## cubic Cs$_{6}$OSe$_{2}$ in Fm-3m
r²SCAN+rVV10 results
formation energy: -1.3 eV/atom

## PbCl2-type BaBrCl in Pnma
DFT-r2SCAN results
density: 4.43 g/cm³
energy above competing phases: -18 meV/atom
cohesive energy: 4.34 eV/atom
experiment: BaBrCl (Pnma): density 4.5 g/cm³ (Eu-doped)

## Pd3Al2 in I4/mmm
vdW-DF-cx results
density: 8.71 g/cm³
states at Fermi level: 0.33 per eV per atom

## rhombohedral Y$_{5}$S$_{4}$ in R-3m
DFT-PBEsol results
rise of pressure for each kelvin at fixed volume and 300 K by PBEsol: 2.90 MPa/K
absolute value of the change of pressure for each kelvin at fixed volume and 300 K by PBEsol: 2.90 MPa/K